DFT results

1. rearranged bare β-Si₃N₄(0001) after HF adsorption to a coverage of 2.7 nm⁻², 1.50 nm² slab cell: r2SCAN+rVV10 (remark: a rebuilt layer, which a real surface needn't reach) HOMO level of the slab's upper half relative to vacuum -6.06 eV, conduction band minimum of the slab's upper half relative to vacuum -1.95 eV
2. (010)-oriented α-MoO₃ with 7.0 HF/nm² adsorbed on a previously adsorbate-free surface, 1.29 nm² slab cell: r2SCAN+rVV10 (remark: a rebuilt layer, which a real surface needn't reach; the slab may be too thin) HOMO level of the slab's upper half relative to vacuum -8.76 eV, conduction band minimum of the slab's upper half relative to vacuum -6.10 eV
3. hydroxylated MgO(111), with 13.1 bridging OH per nm², after adsorbing 8.7 HCl per nm², 0.92 nm² cell: r2SCAN+rVV10 (remark: a rebuilt layer, which a real surface needn't reach) HOMO level of the slab's upper half relative to vacuum -7.18 eV
4. a rearranged form of bare monoclinic ZrO2(001), 1.07 nm² cell: HSE06//r2SCAN+rVV10 HOMO level of the slab's upper half relative to vacuum -8.76 eV, conduction band minimum of the slab's upper half relative to vacuum -3.16 eV
5. α-cristobalite SiO₂(101), reconstructed and bearing NH₂, with 4.9 NH₂ nm⁻² replaced by F, 1.63 nm² slab cell: r2SCAN+rVV10 (remark: a rebuilt layer, which a real surface needn't reach; the surface is metastable, as it has a lower form) HOMO level of the slab's upper half relative to vacuum -9.18 eV, conduction band minimum of the slab's upper half relative to vacuum -2.02 eV
6. GaN(10-10) with one NH₂ on each top Ga and one H on each top N, after adsorption of 2.0 HF per nm², 0.99 nm² slab cell: HSE06//r2SCAN+rVV10 HOMO level of the slab's upper half relative to vacuum -6.18 eV, conduction band minimum of the slab's upper half relative to vacuum -2.39 eV
7. hydroxyl-terminated anatase TiO₂(001) (4.7 μ1-OH nm⁻²) after HF adsorption at 4.7 nm⁻², 1.28 nm² slab cell: HSE06//r2SCAN+rVV10 (remark: a rebuilt layer, which a real surface needn't reach) HOMO level of the slab's upper half relative to vacuum -7.83 eV, conduction band minimum of the slab's upper half relative to vacuum -4.00 eV
8. bare buckled-dimer Ge(100), p(2×2) cell, following iodine adsorption to 3.1 × 10¹⁴ cm⁻², 1.28 nm² slab cell: r2SCAN+rVV10 (remark: this method missed its lab check on level shifts) HOMO level of the slab's upper half relative to vacuum -5.52 eV, conduction band minimum of the slab's upper half relative to vacuum -4.81 eV